Simulation summary

According to DFT (r2SCAN), the (100) AlGaIn₂Te₄ surface (space group I4̄2m) (film 12.4 angstroms in thickness) has an electron affinity χ of 4.91 eV.
According to r²SCAN+D3(BJ), a germanium substitutional on boron (Ge_B) in AlLi₂BS₄ (space group I4̄) (1-in-8 replacement) has an energy of substitution of 1.62 eV.
At the DFT (r2SCAN) level, an iron substitutional on manganese (Fe_Mn) in Ni₃Mn (space group P6₃/mmc) (1-in-6 replacement) shows a cell length a of 5.022 Å, a unit cell dimension c of 4.087 Å, a ⟨d_NN⟩ (dopant site, 12-fold coordination) of 2.502 Å and a change in average atomic volume of -0.846 %.
At the HISS level, Pd₂ZrSr (space group P4/mmm) shows a mean density of states in a window of roughly ±0.2 eV centred on E_F of 0.529 states/eV per atom and a ⟨v_F⟩ of 4.862 10⁵ m/s.
At the DFT (LDA) level, a neutral niobium antisite on the molybdenum site (Nb_Mo) in MoNb₄CN₄ (space group P3m1) (supercell size: 40 atoms, reference: pure elements) (remark: doubtful: it includes the strain energy of another functional's geometry) shows a formation energy of -0.96 eV.
At the DFT-PBEsol level, an isolated sheet of Pt₃S₂Te₃Se (remark: doubtful) shows an E_vac − E_VBM of 4.96 eV.
At the MACE-MPA-0 (machine-learned potential) level, Ba3In2BiSb3 (space group Cm) shows a B_0 of 25 GPa.
At the r²SCAN+SOC level, the (110) Zr₂ScMg surface (space group P4mm) (film 6.7 angstroms in thickness) (remark: doubtful: it includes the strain energy of another functional's geometry) shows a surface energy per unit area of 1.39 J m⁻².
At the TASK level, a tantalum substitutional on zinc (Ta_Zn) in stannite SnZnCu₂S₄ (1-in-4 replacement) shows a calculated HOMO-LUMO gap of 0.000 eV.
According to BEEF-vdW, a neutral tellurium antisite on the yttrium site (Te_Y) (next to 3 In, 2 Te and 10 Y) in In₃Y₁₀Te₃ (space group P6̄2m) (calculated in a cell of 32 atoms) has a mean density of states in a window of roughly ±0.4 eV centred on E_F of 0.889 states/eV per atom.
According to r²SCAN+SOC, AuCu₂Pt₂Ba (space group Cccm) has a calculated VBM–CBM gap of 0.00 eV.
According to AM05, Cl substituting for F in CaAgF4 (space group I4/mcm) (1 in 16) (remark: doubtful: the average over energy may be far from the value at the Fermi level itself, and can even change the other way) has a mean density of states in a window of roughly ±0.4 eV centred on E_F of 0.444 states/eV per atom.